First-principles data

We ran HSE06 on a Si dangling bond with three C back-bonds where N replaces the Si, near an Al2O3/4H-SiC(0001) interface (interface 1 (Al2O3 on the silicon face, (0001), of 4H-SiC), 0.9 Å into the 4H-SiC) (remark: one site in one model; shallow levels aren't counted) and found that its thermodynamically stable charge state with the Fermi level at the 4H-SiC CBM is 0.00 e.